{"compound": "the second intermediate in the aqueous oxidation of the Si-Sn bond of SiH2(OH)-SnH3 (a cluster model of SiGeSn) by H2O2", "system": "3 further explicit waters, etchant at 1 mol/L, multistep oxidation; at this point: adduct", "method": "ωB97M-V/SMD//B3LYP-D4", "WBI(Si–Sn_leaving)": 0.94, "intrinsic atomic orbital partial charge on the central silicon atom [e]": 0.74, "leaving-tin IAO charge [e]": 0.49}